TiN (100), bare, full inhibitor layer of methanesulfonic acid (bound by MeSO3H → CH3SO3* + ½ H2), lateral cell area 1.78 nm², 5.6 molecules per square nanometre by r²SCAN+rVV10 => average oxygen–titanium distance for the bonds that attach the adsorbate to the surface 2.04 angstrom, mean charge of a molecule's largest adsorbed fragment from Bader analysis -0.70 e, change in the cell's dipole moment from the uninhibited surface (positive if its positive end points outward) -1.26 e Å